First-principles data

Calculations on monoclinic Cs3Tl2NpSe6 (C2/m, #12) with r²SCAN+rVV10 yield a Bader partial charge averaged over Cs sites of 0.77 e, a Bader partial charge averaged over Tl sites of 0.75 e, a Bader partial charge averaged over Np sites of 1.92 e and a Bader partial charge averaged over Se sites of -0.96 e. Calculations on hexagonal Y7P3 (P63mc, #186) with r²SCAN+rVV10 yield a Bader partial charge averaged over Y sites of 0.96 e and a Bader partial charge averaged over P sites of -2.20 e. Calculations on triclinic Ba4YFe3O12 (P-1, #2) with r²SCAN+U yield a Bader partial charge averaged over Ba sites of 1.61 e, a Bader partial charge averaged over Y sites of 2.20 e, a Bader partial charge averaged over Fe sites of 1.92 e and a Bader partial charge averaged over O sites of -1.20 e. With r²SCAN, we obtain for La3Ga (Pm-3m) a Bader partial charge averaged over La sites of 0.55 e and a Bader partial charge averaged over Ga sites of -1.65 e. With r²SCAN+U, we obtain for orthorhombic Mg14FeCrO16 (Pmmm, #47) a Bader partial charge averaged over Mg sites of 1.74 e, a Bader partial charge averaged over Fe sites of 1.40 e, a Bader partial charge averaged over Cr sites of 1.41 e and a Bader partial charge averaged over O sites of -1.70 e. With r²SCAN, we obtain for tetragonal Ba2Pd4InSb3 (P-4m2, #115) a Bader partial charge averaged over Ba sites of 1.29 e, a Bader partial charge averaged over Pd sites of -0.64 e, a Bader partial charge averaged over In sites of 0.36 e and a Bader partial charge averaged over Sb sites of -0.12 e. With r²SCAN, we obtain for orthorhombic Sr2GaSnS5 (Cmc21, #36) a Bader partial charge averaged over Sr sites of 1.55 e, a Bader partial charge averaged over Ga sites of 1.28 e, a Bader partial charge averaged over Sn sites of 1.33 e and a Bader partial charge averaged over S sites of -1.14 e. With r²SCAN, we obtain for tetragonal SrPtGa3 (I4mm, #107) a Bader partial charge averaged over Sr sites of 1.40 e, a Bader partial charge averaged over Pt sites of -1.43 e and a Bader partial charge averaged over Ga sites of 0.01 e. With r²SCAN, we obtain for tetragonal V2Ir9Cu (P4/mmm, #123) a Bader partial charge averaged over V sites of 1.42 e, a Bader partial charge averaged over Ir sites of -0.36 e and a Bader partial charge averaged over Cu sites of 0.40 e. With r²SCAN, we obtain for BaZnP14 (Pnma) a Bader partial charge averaged over Ba sites of 1.43 e, a Bader partial charge averaged over Zn sites of 0.67 e and a Bader partial charge averaged over P sites of -0.15 e. Calculations on orthorhombic Y3Rh4In4 (Immm, #71) with r²SCAN yield a Bader partial charge averaged over Y sites of 1.71 e, a Bader partial charge averaged over Rh sites of -1.39 e and a Bader partial charge averaged over In sites of 0.11 e. Calculations on cubic MgCuAuIn (F-43m, #216) with r²SCAN yield a Bader partial charge averaged over Mg sites of 1.62 e, a Bader partial charge averaged over Cu sites of -0.41 e, a Bader partial charge averaged over Au sites of -1.50 e and a Bader partial charge averaged over In sites of 0.30 e.